Computed values

r²SCAN predicts that NbCoPb2O6 [Fm-3m, cubic] has a ΔEf of -1.9 eV atom⁻¹.